DFT results

Ru4Ir [R-3m], (10-11) surface, 9.2 Å film by r²SCAN+SOC -> density of states within about 0.2 eV of the Fermi level 1.233 states/eV per atom
Al5Rh4Ir [P4/mmm], (101) slab, 11.7 Å slab by HSE06 -> density of states within about 0.2 eV of the Fermi level 0.304 states/eV per atom
Cu6Pd5Fe [Immm], (001) slab, 11.5 Å slab by r2SCAN -> density of states within about 0.2 eV of the Fermi level 0.524 states/eV per atom, spin polarisation near the Fermi level -41.00 %, largest spin moment on one atom 3.394 μB
AuTi4AsN2 [P-6m2], (11-20) slab, 7.7 Å slab by BEEF-vdW -> density of states within about 0.2 eV of the Fermi level 0.583 states/eV per atom